Task: estimate the transition-state theory on HSE06-D3(BJ)//r2SCAN+rVV10 result for the reaction OH* + Hacac → acac* + H2O (Hacac = acetylacetone (enol)) on amorphous SiO2 with 4.1 OH per nm² (1.45 nm² cell, gas at 10 Pa) (remark: r2SCAN+rVV10 missed its lab check on sticking probabilities; a higher saddle may lie on the way; one patch of a glass that a learned potential made; the slab has a lower form).
Answer: Arrhenius activation energy of the reaction from the adsorbed state (250 °C) 1.43 eV, log10 of the rate constant of the reaction from the adsorbed state in s⁻¹ (250 °C) -2.0, log10 of the reverse rate constant in s⁻¹ (250 °C) 10.3 and log10 of the reaction probability per collision (250 °C) -9.6